compound  space group  system  functional  mean outward displacement of first-shell atoms from the defect site [Å]  displacement d$_{max}$ of the most displaced host atom [Å]
SrZrAs$_2$  R$\bar{3}$m  V$_{Zr}^{0}$, 28-atom simulation cell  PBEsol  -0.004  0.093
HfZr$_2$N$_3$  P$\bar{3}$m1  V$_{N}^{0}$ (next to 6 Zr), 24-atom simulation cell  PBEsol  0.049  0.049
copper gallium sulfide (CuGaS$_2$)  P3m1  V$_{Cu}^{0}$, (0001)-oriented, in-plane biaxial strain of -4.5%, supercell size 36 atoms  PBE  -0.132  0.199
InGa$_2$AlO$_6$  R3  In$_{Ga}^{0}$ (site 1 of 2), 40-atom simulation cell  PBEsol  0.117  0.158
WMoSi4  P2  neutral Mo vacancy (site 2 of 2), 36-atom cell  PBE  -0.077  0.119
ZrTaC2  P4/mmm  neutral Ta-on-Zr antisite, 32-atom cell  PBE  -0.045  0.048
NbW3S4Se4  Pm  neutral Se-on-W antisite (next to 2 S and 4 Se), 24-atom cell  PBE+D3(BJ)  0.092  0.177
Ba$_2$ZrTiO$_6$  Fm$\bar{3}$m  V$_{Ti}^{0}$, 40-atom simulation cell  r²SCAN  0.130  0.130
ordered Sn$_{0.5}$Ge$_{0.5}$Se  Pmc2$_1$  V$_{Sn}^{0}$, 32-atom simulation cell  rev-vdW-DF2  0.063  0.269
TiVO$_4$  Cmmm  Vac$_{O}^{0}$ (next to 2 Ti and 1 V), 24-atom simulation cell  PBE  0.283  0.312
Al$_3$As$_2$Sb  P3m1  As$_{Sb}^{0}$ (site 2 of 2), 36-atom simulation cell  PBE  -0.148  0.149
Mg$_4$SnPbO$_8$  F$\bar{4}$3m  V$_{Mg}^{0}$, 28-atom simulation cell  PBE  0.190  0.239
TiTaAl$_6$  Cmmm  V$_{Al}^{0}$ (site 1 of 3), 32-atom simulation cell  PBEsol  -0.018  0.050
ScAl$_3$O$_6$  P$\bar{3}$m1  V$_{Sc}^{0}$, 40-atom simulation cell  PBEsol  0.153  0.153
ordered Si$_{0.875}$Ge$_{0.125}$  P$\bar{4}$3m  Ge$_{Si}^{0}$ (next to 1 Ge and 3 Si), 32-atom simulation cell  PBE  0.043  0.043
B2 ZnAu  Pm$\bar{3}$m  Zn$_{Au}^{0}$, 32-atom simulation cell  r²SCAN  0.028  0.087
ordered Ge$_{0.5}$Si$_{0.5}$O$_2$  C222$_1$  V$_{Si}^{0}$, 24-atom simulation cell  r²SCAN  -0.265  0.605
chromium sulfide bromide (CrSBr)  Pmmn  V$_{S}^{0}$, 36-atom simulation cell  r2SCAN+rVV10  0.082  0.163
BiTaS4  Cm  neutral Ta vacancy, 36-atom cell  r2SCAN+D3(BJ)  -0.092  1.168
TaPbS2  P63/mmc  neutral Pb vacancy, 32-atom cell  PBEsol  -0.095  0.790
HfZrGe$_2$O$_8$  C2  Hf$_{Ge}^{0}$ (site 2 of 2), 24-atom simulation cell  r²SCAN  0.176  0.180
Al$_2$TaNbO$_8$  Cm  V$_{Al}^{0}$ (site 1 of 2), 36-atom simulation cell  PBEsol  0.145  0.268
WMo$_2$Si$_6$  C222  V$_{Mo}^{0}$, 36-atom simulation cell  PBEsol  -0.072  0.114
VMo$_3$N$_4$  P$\bar{3}$m1  Vac$_{N}^{0}$ (next to 3 Mo and 3 V), 32-atom simulation cell  PBEsol  0.036  0.073
TiTaSi$_2$  R$\bar{3}$m  V$_{Si}^{0}$, 28-atom simulation cell  PBE  0.034  0.043
In2AsP  P-4m2  neutral As-on-In antisite, 32-atom cell  PBEsol  -0.021  0.058
ordered GaP$_{0.8}$As$_{0.2}$  Cm  As$_{P}^{0}$ (site 3 of 4), 30-atom simulation cell  PBEsol  0.064  0.067
ordered W$_{0.25}$Mo$_{0.75}$Te$_2$  Pmm2  Mo$_{Te}^{0}$ (site 2 of 4), 24-atom simulation cell  rVV10  -0.214  0.227
Ga2AlAs3  Imm2  neutral Ga vacancy, 30-atom cell  PBEsol  -0.277  0.313
RuZnB$_4$  Pmm2  V$_{Ru}^{0}$, 24-atom simulation cell  PBE  -0.028  0.239
KInTe$_2$  I4/mcm  V$_{Te}^{0}$, 32-atom simulation cell  r²SCAN  -0.272  0.367
palladium silicide (Pd$_2$Si)  P31m  Pd$_{Si}^{0}$ (site 2 of 2), 27-atom simulation cell  LDA  0.116  0.281